{"compound": "Ru", "space_group": "P63/mmc", "system": "solute Si on the (0001) surface, unreconstructed, with the A step (close-packed, with a square microfacet), on the vicinal (01-19) surface with terraces 10.5 Å wide on average, between A and B steps in turn, one Si per 8.1 Å of step, relative to Si in place of a top-layer Ru atom in the terrace's middle", "method": "r²SCAN+rVV10 on rescaled PBEsol geometries", "remark": "not checked against measurements", "site energy (in place of a step-edge Ru atom) [eV]": -0.41, "site energy (in place of a top-layer Ru atom at the step's foot) [eV]": 0.50, "site energy (attached to the step as an adatom, with the extra Ru atom at the bulk's energy) [eV]": -0.36, "site energy (as an adatom on the terrace, with the extra Ru atom at the bulk's energy) [eV]": 0.80}
{"compound": "copper (Cu)", "space_group": "Fm-3m", "system": "Ag solute atom at the (100) surface, unreconstructed, with the step along [011], on the vicinal (9 -1 1) surface with terraces 11.4 Å wide, one Ag per 7.6 Å of step, relative to Ag in place of a top-layer Cu atom in the terrace's middle", "method": "r²SCAN+rVV10 on rescaled PBEsol geometries", "remark": "not checked against measurements", "site energy (in place of a step-edge Cu atom) [eV]": -0.04, "site energy (in place of a top-layer Cu atom at the step's foot) [eV]": 0.23, "site energy (attached to the step as an adatom, with the extra Cu atom at the bulk's energy) [eV]": 0.07, "site energy (as an adatom on the terrace, with the extra Cu atom at the bulk's energy) [eV]": 0.50}
{"compound": "Ge", "space_group": "Fd-3m", "system": "Bi on Ge's site at the extrinsic stacking fault on (111), charge +1, relative to its site in the bulk", "method": "HSE06 on r²SCAN geometries (VASP)", "remark": "not checked against measurements", "site energy (1.2 Å from the fault's middle, in cubic stacking) [eV]": -0.012, "site energy (2.0 Å from the fault's middle, in hexagonal stacking) [eV]": -0.065}
{"compound": "silicon carbide (SiC)", "space_group": "P6_3mc", "system": "N_Si at a single Shockley stacking fault (1SSF) of type (3,1) on (0001), 4H polytype, Zhdanov numbers counted towards the Si face, charge +1, relative to its cubic site in the bulk on the polar fault's lower-energy side", "method": "r²SCAN (VASP)", "remark": "not checked against measurements; uncertain by about 0.005 eV from the potential step across the fault", "site energy (0.9 Å from the fault's middle towards the anion face, in cubic stacking) [eV]": 0.065, "site energy (1.6 Å from the fault's middle towards the cation face, in hexagonal stacking) [eV]": 0.138, "site energy (3.5 Å from the fault's middle towards the anion face, in cubic stacking) [eV]": -0.012, "site energy (4.1 Å from the fault's middle towards the cation face, in hexagonal stacking) [eV]": 0.068, "site energy (14.2 Å from the fault's middle towards the cation face, in hexagonal stacking) [eV]": 0.072}
{"compound": "indium(III) phosphide (InP)", "space_group": "F-43m", "system": "Ge_In at the ISF on the (111) plane, charge +1, relative to its site in the bulk on the polar fault's lower-energy side", "method": "PBEsol on rescaled r²SCAN geometries (VASP)", "remark": "not checked against measurements; uncertain by about 0.005 eV from the potential step across the fault", "site energy (0.4 Å from the fault's middle towards the cation face, in hexagonal stacking) [eV]": 0.029, "site energy (3.0 Å from the fault's middle towards the anion face, in hexagonal stacking) [eV]": 0.050, "site energy (3.9 Å from the fault's middle towards the cation face, in cubic stacking) [eV]": -0.001}
{"compound": "aluminum (Al)", "space_group": "Fm-3m", "system": "Pb_Al at the ISF on the (111) plane, relative to its site in the bulk", "method": "RPBE on rescaled r²SCAN geometries (VASP)", "remark": "not checked against measurements", "site energy (1.2 Å from the fault's middle, in hexagonal stacking) [eV]": -0.135, "site energy (3.5 Å from the fault's middle, in cubic stacking) [eV]": -0.023}
{"compound": "gallium(III) arsenide (GaAs)", "space_group": "F-43m", "system": "Sb_As at the (111) extrinsic stacking fault, charge 0, relative to its site in the bulk", "method": "r²SCAN (VASP)", "remark": "not checked against measurements", "site energy (1.2 Å from the fault's middle towards the cation face, in cubic stacking) [eV]": -0.008, "site energy (2.0 Å from the fault's middle towards the anion face, in hexagonal stacking) [eV]": -0.019, "site energy (4.5 Å from the fault's middle towards the cation face, in hexagonal stacking) [eV]": -0.018, "site energy (5.3 Å from the fault's middle towards the anion face, in cubic stacking) [eV]": -0.008, "site energy (8.6 Å from the fault's middle towards the anion face, in cubic stacking) [eV]": 0.000}
{"compound": "Ni", "space_group": "Fm-3m", "system": "solute Cd on the (111) surface, unreconstructed, with the B step (close-packed, with a triangular microfacet), on the vicinal (332) surface with terraces 11.3 Å wide, one Cd per 7.3 Å of step, relative to Cd in place of a top-layer Ni atom in the terrace's middle", "method": "GGA-PBEsol", "remark": "not checked against measurements", "site energy (in place of a step-edge Ni atom) [eV]": -0.37, "site energy (in place of a top-layer Ni atom at the step's foot) [eV]": 1.08, "site energy (attached to the step as an adatom, with the extra Ni atom at the bulk's energy) [eV]": -0.28, "site energy (as an adatom on the terrace, with the extra Ni atom at the bulk's energy) [eV]": 0.25}
{"compound": "gallium antimonide (GaSb)", "space_group": "F-43m", "system": "He interstitial at a (110) APB, charge 0, relative to its lowest site in the bulk", "method": "r²SCAN (VASP)", "remark": "not checked against measurements", "site energy (1.0 Å from the fault's middle, beside 1 Ga and 3 Sb) [eV]": 0.104, "site energy (1.1 Å from the fault's middle, beside 3 Ga and 1 Sb) [eV]": 0.037, "site energy (3.2 Å from the fault's middle, beside 4 Ga) [eV]": -0.003, "site energy (7.6 Å from the fault's middle, beside 4 Sb) [eV]": 0.172}
{"compound": "silicon (Si)", "space_group": "Fd-3m", "system": "C_Si at the ISF on the (111) plane, charge 0, relative to its site in the bulk", "method": "PBEsol on rescaled r²SCAN geometries (VASP)", "remark": "not checked against measurements", "site energy (0.4 Å from the fault's middle, in hexagonal stacking) [eV]": 0.040, "site energy (2.8 Å from the fault's middle, in hexagonal stacking) [eV]": 0.059, "site energy (3.6 Å from the fault's middle, in cubic stacking) [eV]": -0.001}
{"compound": "scandium trialuminide (Al3Sc)", "space_group": "Pm-3m", "system": "Ru_Al at the (111) APB, with a shift of 1/2[1-10], relative to its site in the bulk", "method": "PBEsol on rescaled r²SCAN geometries (VASP)", "remark": "not checked against measurements", "site energy (1.1 Å from the fault's middle, beside 8 Al and 4 Sc) [eV]": 0.097, "site energy (1.1 Å from the fault's middle, beside 9 Al and 3 Sc) [eV]": -0.256}
{"compound": "gallium(III) phosphide (GaP)", "space_group": "F-43m", "system": "Cd_Ga at the ISF on the (111) plane, charge -1, relative to its site in the bulk on the polar fault's lower-energy side", "method": "PBEsol on rescaled r²SCAN geometries (VASP)", "remark": "not checked against measurements; uncertain by about 0.005 eV from the potential step across the fault", "site energy (0.4 Å from the fault's middle towards the cation face, in hexagonal stacking) [eV]": -0.031, "site energy (2.8 Å from the fault's middle towards the anion face, in hexagonal stacking) [eV]": -0.019}